Computed values

At the r2SCAN level, Ba3Ge4Si2 (space group C2/m) shows a CIELAB lightness of 70, a CIELAB a* (+ red, − green) of -1, a b* coordinate in CIELAB colour space of -2 and a chroma in the CIE L*a*b* colour space of 3.